Calculated properties

According to PET-OMat-S (machine-learned potential), a Pt atom occupying an Ag lattice site (PtAg) (site 2 of 4) in monoclinic silver aluminum telluride (Pm) (1 of 8 replaced) has a substitution energy of -1.2 eV.
At the rVV10 level, Ga substituting for Sn in SnGeBr2I2 (P2/m) (1 in 4) shows a substitution energy of 0.7 eV.
At the rev-vdW-DF2 level, F substituting for O (next to 4 Sn) in SnGeO2 (P4/nmm) (1 in 16) (remark: doubtful) shows a substitution energy of 0.4 eV.
At the PBE level, Hf substituting for Zr in AuBe5-type ZrNi5 (F-43m) (1 in 4) shows a substitution energy of -0.1 eV.
At the PBEsol level, a Bi atom occupying a Si lattice site (BiSi) in orthorhombic manganese silicon nitride (Pna2_1) (1 of 8 replaced) (remark: doubtful: it includes the strain energy of another functional's geometry) shows a substitution energy of 6.7 eV.
According to r2SCAN, a Ni atom occupying a Ga lattice site (NiGa) in cubic CdGa4O8Zn (F-43m) (1 of 8 replaced) (remark: doubtful: it includes the strain energy of another functional's geometry) has a substitution energy of 2.8 eV.
At the PET-MAD-S 1.6 (machine-learned potential) level, a B atom occupying a Si lattice site (BSi) (site 1 of 3) in rhombohedral ordered Ge0.625Si0.375 (R3m) (1 of 12 replaced) shows a substitution energy of 0.7 eV.
According to PBEsol, As substituting for C (site 6 of 6) in TiSiC2 (P3m1) (1 in 24) has a substitution energy of 1.9 eV.
At the PBE+D3(BJ) level, a P atom occupying a S lattice site (PS) in hexagonal tungsten disulfide (P6_3/mmc) (1 of 16 replaced) shows a substitution energy of 1.8 eV.
According to rev-vdW-DF2, a Zn atom occupying an Al lattice site (ZnAl) in monoclinic ordered In0.75Al0.25N (Pm) (1 of 4 replaced) (remark: doubtful: it includes the strain energy of another functional's geometry) has a substitution energy of 4.0 eV.
At the PET-OMat-S (machine-learned potential) level, Fe substituting for W (site 1 of 2) in Zr2W2C3 (R3m) (1 in 8) shows a substitution energy of 0.9 eV.
According to PBE, a Zn atom occupying an In lattice site (ZnIn) in rhombohedral Al3As5GaIn (R3m) (1 of 4 replaced) has a substitution energy of 0.1 eV.
According to LDA, an In atom occupying a Si lattice site (InSi) (site 4 of 5) in trigonal Si5Sn (P-3m1) (1 of 30 replaced) has a substitution energy of 0.8 eV.
According to LDA, a Sc atom occupying a Mo lattice site (ScMo) in trigonal MoSTe3W (P3m1) (1 of 4 replaced) (remark: doubtful: it includes the strain energy of another functional's geometry) has a substitution energy of -0.2 eV.
According to PET-MAD-S 1.6 (machine-learned potential), a P atom occupying a S lattice site (PS) (next to 3 Nb) in trigonal MoNbSSe3 (P3m1) (1 of 6 replaced) (remark: doubtful: it includes the strain energy of another functional's geometry) has a substitution energy of 1.7 eV.
According to r2SCAN, a Sr atom occupying a Ca lattice site (SrCa) in perovskite CaH3Ni (1 of 8 replaced) (remark: doubtful: it includes the strain energy of another functional's geometry) has a substitution energy of 0.4 eV.